Calculated properties

crystal; symmetry; case; measured; functional; remark; work function Φ [eV]
MgNbOsGa(110); F-43m, cubic; 11.0 Å thick layer; -; HISS+SOC; -; 4.31
Cs2TcBr6; -; (110) slab, ~11 Å thick, indexed on the ordered crystal's axes, outermost Br replaced by Cl; -; DFT-HSE06; doubtful: the run may have ended in a false, metastable or unconverged electronic or spin state; 5.75
La4AgIn; P4/mmm; (110) surface, 11.1 Å film; -; DFT-PBEsol; -; 3.20
Sr3NiAg(110); C2/m, monoclinic; 12.0 Å thick layer; -; DFT-PBEsol; -; 2.63
LuHCl; -; sheet; -; r2SCAN+SOC; -; 3.05
Cu8Al3(100); C2/m, monoclinic; 8.0 Å thick layer; -; DFT (LDA); -; 4.71
SrCuGe(11-20); P-6m2, hexagonal; 12.5 Å thick layer; -; WC; -; 3.47
SbVS4; C2/m, monoclinic; free-standing 2D crystal, 2-layer; -; rVV10; doubtful: the cells may differ in a second way, such as a distortion that only some of them made, so their differences needn't come from the stated change; 5.84
SrAg2Zn(11-20); R-3m, rhombohedral; 4.5 Å thick layer; -; BEEF-vdW; -; 3.68
B2 VRu(110); -; 6.3 Å thick layer; -; DFT-PBEsol; -; 4.76
TiTe; Pnma; (001) surface, 10.0 Å film; -; DFT-PBEsol; -; 3.99
Ti5Ni3(110); P4/mmm, tetragonal; 10.5 Å thick layer; -; DFT-PBEsol; -; 3.92
Ir3Rh; Pm-3m; (111) surface, 4.4 Å film; -; DFT-r2SCAN; -; 5.40
CaZrIr2Al(100); I-4m2, tetragonal; 4.2 Å thick layer; -; DFT-r2SCAN; -; 3.38
La6NO5(010); C2/m, monoclinic; 10.9 Å thick layer; -; DFT-PBEsol; -; 2.55
SrAu2AgAl2(11-20); P-3m1, trigonal; 8.8 Å thick layer; -; DFT-r2SCAN; -; 3.96
Zr2NbPd(110); P4/mmm, tetragonal; 4.7 Å thick layer; -; DFT-HSE06; -; 3.76
BaMnCoP2(100); I-4m2, tetragonal; 3.8 Å thick layer; -; DFT-r2SCAN; -; 3.82
Sr2Au(001); Pnnm, orthorhombic; 4.5 Å thick layer; -; BLYP; -; 2.53
Pt3B2; R-3c; (10-10) surface, 5.1 Å film; -; DFT-PBEsol; -; 4.98
Sr3Mg2Au3Sn(010); Amm2, orthorhombic; 6.7 Å thick layer; -; r2SCAN+SOC; -; 2.71
Sr4Pt2Au; R-3m; (0001) surface, 8.5 Å film; -; r2SCAN+rVV10; -; 2.66
Ca3WN3(0001); P6_3/m, hexagonal; 10.0 Å thick layer; -; DFT (LDA); -; 2.21
Cu3Au-type Ni3In(311); -; 5.6 Å thick layer; -; DFT-HSE06; doubtful; 4.06
Ta3NbV(100); C2/m, monoclinic; 19.8 Å thick layer; -; DFT-HSE06; -; 3.60
TaRhGe(010); Pnma, orthorhombic; 5.7 Å thick layer; -; DFT-r2SCAN; -; 4.72
BaMg2Au; -; (001) slab, thickness: approx. 13 Å, indexing: ordered cell; -; DFT-PBEsol; -; 3.20
HfNi3Ge2(10-10); P6_3/mmc, hexagonal; 7.0 Å thick layer; -; DFT-HSE06; -; 4.64
PdNi5(11-20); P-6m2, hexagonal; 3.8 Å thick layer; -; DFT-HSE06; -; 4.27
Nb8Pd; -; (001) slab, t_film ≈ 14 Å, surface ∥ parent {110}_cubic; -; DFT-HSE06; -; 4.61
Bi(11-20); P6_3/mmc, hexagonal; 10.7 Å thick layer; Bi (rhombohedral, R-3m): work function 4.4 eV (photoelectric); PBEsol+D3(BJ); doubtful; 3.72
ZrNi5Al4(110); P4/mmm, tetragonal; 4.1 Å thick layer; -; HISS; -; 4.42